* Mg$_{3}$Cd$_{3}$Zn$_{2}$Se$_{8}$ (space group #81), In$_{\mathrm{Cd}}$ defect (site 2 of 2), substitution level 1/6: HSE06 (remark: doubtful: it includes the strain energy of another functional's geometry) energy of substitution 1.3 eV
* Bi$_{2}$Sb$_{2}$S$_{3}$Se$_{3}$, P$_{\mathrm{Sb}}$ defect (6-fold site) in a sheet, substitution level 1/12: LDA (remark: doubtful: it includes the strain energy of another functional's geometry) energy of substitution 0.4 eV
* Hf2Ge (space group I4/mcm), Nb substituting for Hf, 1 in 16: LDA (remark: doubtful: it includes the strain energy of another functional's geometry) energy of substitution 0.3 eV
* CaLaAuCu (space group #216), Y$_{\mathrm{Ca}}$ defect, substitution level 1/8: r2SCAN energy of substitution -0.1 eV
* rhombohedral BaTiO$_{3}$, Pb$_{\mathrm{Ti}}$ defect, substitution level 1/7: WC (remark: doubtful: it includes the strain energy of another functional's geometry) energy of substitution 8.0 eV
* Cu3AsS4 (space group I-42m), Pd substituting for Cu (site 1 of 2), 1 in 15: r2SCAN+rVV10 energy of substitution 0.7 eV
* Ba2Zn4In3Sn (space group C222), Ga substituting for Zn (site 2 of 3), 1 in 12: SevenNet-0 (machine-learned potential) energy of substitution -0.2 eV
* MoRu$_{2}$Ni$_{2}$ (space group #107), Pb$_{\mathrm{Mo}}$ defect, substitution level 1/5: r2SCAN+rVV10 energy of substitution 1.7 eV